## AuAlPI in R3m
PBE+D3(BJ) results
D(E) averaged from about 0.2 eV below to about 0.2 eV above E_F: 0.342 states/eV per atom
⟨v_F⟩: 4.912 10⁵ m/s

## LaY in P-6m2, at 8 GPa
PBE results
D(E) averaged from about 0.2 eV below to about 0.2 eV above E_F: 1.476 states/eV per atom

## AuIn2 in R3m, -0.75% uniaxial strain along [0001]
PBE results
D(E) averaged from about 0.2 eV below to about 0.2 eV above E_F: 0.440 states/eV per atom
⟨v_F⟩: 10.68 10⁵ m/s
E_strained − E_unstrained: 0.149 meV atom⁻¹
uniaxial stress (+ tensile, − compressive): -0.259 GPa

## Ta2Nb2AsP3 in C2
LDA results
remark: doubtful
D(E) averaged from about 0.2 eV below to about 0.2 eV above E_F: 0.104 states/eV per atom

## Bi2Te3-type In2Te3 in R-3m
r²SCAN+D3(BJ) results
D(E) averaged from about 0.2 eV below to about 0.2 eV above E_F: 0.226 states/eV per atom

## Sn2SSe3, sheet, on the lattice of Mo2SSe3
RPBE results
remark: doubtful
D(E) averaged from about 0.2 eV below to about 0.2 eV above E_F: 0.336 states/eV per atom

## MoVS3Se in P3m1, -3.6% biaxial strain in the (0001) plane
r2SCAN results
D(E) averaged from about 0.2 eV below to about 0.2 eV above E_F: 0.166 states/eV per atom
electron spin polarization in an energy window around E_F: -40.49 %
largest single-site spin moment (m_max): 0.870 Bohr magnetons

## TiGeSi in Fdd2
PBE results
D(E) averaged from about 0.2 eV below to about 0.2 eV above E_F: 0.363 states/eV per atom

## ZrTaGe2Si2 in C2
vdW-DF-cx results
D(E) averaged from about 0.2 eV below to about 0.2 eV above E_F: 0.271 states/eV per atom

## C15 Laves phase BaPd2, +2.4% biaxial strain in the (001) plane, other dimensions held
PBEsol results
remark: doubtful
D(E) averaged from about 0.2 eV below to about 0.2 eV above E_F: 0.247 states/eV per atom

## In2TeS in P4/mmm
LDA+SOC results
D(E) averaged from about 0.2 eV below to about 0.2 eV above E_F: 0.456 states/eV per atom

## Ti2CSi in R-3m, +1.5% biaxial strain in the (10-10) plane, other dimensions held
RPBE results
D(E) averaged from about 0.2 eV below to about 0.2 eV above E_F: 0.551 states/eV per atom
⟨v_F⟩: 3.657 10⁵ m/s
E_strained − E_unstrained: 7.090 meV atom⁻¹
⟨σ_∥⟩ (tension positive): 5.116 GPa

## RhCuAl4 in I422, +2% uniaxial strain along [001], other dimensions held
PBEsol results
remark: doubtful: the k-mesh, or the interpolation on it, may be too coarse
D(E) averaged from about 0.2 eV below to about 0.2 eV above E_F: 0.390 states/eV per atom

## face-centered cubic Au
PBEsol results
D(E) averaged from about 0.2 eV below to about 0.2 eV above E_F: 0.284 states/eV per atom
⟨v_F⟩: 13.37 10⁵ m/s
Hill-averaged shear modulus G_H: 23.60 GPa
E_VRH: 67.75 GPa
elastic stiffness c11: 192.2 GPa
elastic stiffness c12: 165.9 GPa
experiment: shear modulus 27 GPa (approximate value), Young's modulus 78 GPa (fcc), C11 186 GPa (single crystal, 298 K, adiabatic), C12 157 GPa (fcc, single crystal, 298 K)

## B2 CoAl in Pm-3m, at 6 GPa
PBE results
D(E) averaged from about 0.2 eV below to about 0.2 eV above E_F: 0.372 states/eV per atom

## Ac2ZnHg in Fm-3m
r2SCAN results
D(E) averaged from about 0.2 eV below to about 0.2 eV above E_F: 1.023 states/eV per atom
Hill-averaged shear modulus G_H: 22.72 GPa
E_VRH: 58.68 GPa
elastic stiffness c11: 70.97 GPa
elastic stiffness c12: 34.78 GPa
elastic stiffness c44: 26.46 GPa

## PdSTe in P3m1, on the lattice of HfSTe
LDA results
D(E) averaged from about 0.2 eV below to about 0.2 eV above E_F: 0.426 states/eV per atom
⟨v_F⟩: 2.955 10⁵ m/s

## Fe2CoPtB4 in Pm
PBEsol results
D(E) averaged from about 0.2 eV below to about 0.2 eV above E_F: 0.519 states/eV per atom
electron spin polarization in an energy window around E_F: -50.19 %
largest single-site spin moment (m_max): 1.066 Bohr magnetons

## HfVSSe3, nanosheet
PBE results
D(E) averaged from about 0.2 eV below to about 0.2 eV above E_F: 0.448 states/eV per atom
electron spin polarization in an energy window around E_F: 78.37 %
largest single-site spin moment (m_max): 1.258 Bohr magnetons

## Ti4CN3 in Cmmm
TPSS results
D(E) averaged from about 0.2 eV below to about 0.2 eV above E_F: 0.352 states/eV per atom

## orthorhombic CrB, +1% uniaxial strain along [010]
WC results
D(E) averaged from about 0.2 eV below to about 0.2 eV above E_F: 0.677 states/eV per atom
⟨v_F⟩: 3.362 10⁵ m/s

## InGaSe2 in P4/mmm
SCAN results
D(E) averaged from about 0.2 eV below to about 0.2 eV above E_F: 0.373 states/eV per atom

## LiGaNb2O6 in Pmm2, at 8 GPa
r2SCAN results
D(E) averaged from about 0.2 eV below to about 0.2 eV above E_F: 0.401 states/eV per atom

## Fe2Co4InAl in R-3m
SCAN results
remark: doubtful
D(E) averaged from about 0.2 eV below to about 0.2 eV above E_F: 0.443 states/eV per atom
electron spin polarization in an energy window around E_F: -16.07 %

## GdInPb in P63/mmc
PBE results
remark: doubtful
D(E) averaged from about 0.2 eV below to about 0.2 eV above E_F: 1.453 states/eV per atom
electron spin polarization in an energy window around E_F: -42.07 %

## Cr2PAs in P-6m2, at 4.5 GPa
optB88-vdW results
D(E) averaged from about 0.2 eV below to about 0.2 eV above E_F: 0.650 states/eV per atom
electron spin polarization in an energy window around E_F: 22.65 %
largest single-site spin moment (m_max): 2.076 Bohr magnetons

## Cd3In in Immm, +1.6% uniaxial strain along [100], other dimensions held
r2SCAN results
D(E) averaged from about 0.2 eV below to about 0.2 eV above E_F: 0.300 states/eV per atom
⟨v_F⟩: 12.84 10⁵ m/s

## AgBiSe2 in P4/mmm
revPBE+D3(BJ) results
D(E) averaged from about 0.2 eV below to about 0.2 eV above E_F: 0.270 states/eV per atom

## AgCu2Al in F-43m, at 6 GPa
WC results
D(E) averaged from about 0.2 eV below to about 0.2 eV above E_F: 0.254 states/eV per atom
⟨v_F⟩: 12.75 10⁵ m/s

## CoAl2 in P-3m1, at 4 GPa
PBEsol results
D(E) averaged from about 0.2 eV below to about 0.2 eV above E_F: 0.594 states/eV per atom
⟨v_F⟩: 4.667 10⁵ m/s
electron spin polarization in an energy window around E_F: -1.35 %
largest single-site spin moment (m_max): 0.447 Bohr magnetons

## RuSi2 in Fm-3m, on the lattice of NiSi2
PBE results
D(E) averaged from about 0.2 eV below to about 0.2 eV above E_F: 0.640 states/eV per atom
⟨v_F⟩: 6.298 10⁵ m/s
elastic stiffness c11: 253.6 GPa
elastic stiffness c12: 279.1 GPa
elastic stiffness c44: -43.89 GPa

## AuAg3 in Pmmn, -2.4% uniaxial strain along [010]
revPBE+D3(BJ) results
D(E) averaged from about 0.2 eV below to about 0.2 eV above E_F: 0.246 states/eV per atom